{"formula": "TlYbBr3", "sg": "Pm-3m", "case": "on the lattice of CsYbBr3", "xc": "DFT-HSE06", "remark": "4f levels left out", "calculated minimum direct band gap [eV]": 4.757, "Voigt–Reuss–Hill shear modulus [GPa]": 10.39, "Young's modulus E in the Hill approximation [GPa]": 26.58, "C11 [GPa]": 46.49, "C12 [GPa]": 6.87, "C44 [GPa]": 6.54}